InAl3As4 in P-43m, Br on As's site, an ordered alloy by r2SCAN → d_NN(Br–Al) at q = 0 2.47 Å, bromine displacement from the lattice site in the 0 charge state 0.98 Å